Simulation summary

r2SCAN meta-GGA run on LaPt₂ScZn (100) (space group #119), 4.1 Å slab finished: surface energy γ = 1.2 J m⁻²
r2SCAN+rVV10 run on Y3Pt2Ni (space group P21/m), neutral Pt vacancy (next to 2 Ni and 7 Y), 24-atom cell, from the pure elements finished: defect formation energy = 3.1 eV